DFT results

[revTPSS] In2Al3AsP4 [R3m]: conduction-band effective mass = 0.34 mₑ
[DFT (PBEsol)] delafossite copper gallium oxide, -0.75% uniaxial strain along [11-20]: conduction-band effective mass = 0.47 mₑ
[DFT (PBEsol)] B8 barium oxide, at 8 GPa: conduction-band effective mass = 0.47 mₑ [measured: BaO (phase not stated) at ambient pressure: electron mass 0.86 m_e (500 to 700 K, polaron, Hall mobility)]
[hybrid DFT (HSE06)] Ba4SnF10 [I4/m]: conduction-band effective mass = 1.15 mₑ